{"compound": "(101) facet of SiO₂ in the α-cristobalite phase capped with 4.9 F per nm²", "system": "surface O atom (bonded to 2 Si, and to Al of the adsorbate; 1.3 Å below the adsorbate-free surface's top heavy atom) beside intact adsorbed AlMe2(OiPr), 0.61 nm⁻² coverage", "method": "r2SCAN+rVV10", "shortest bond length O-Si [Å]": 1.63, "longest bond length O-Si [Å]": 1.89, "bond length O-Al (to the adsorbate) [Å]": 1.88}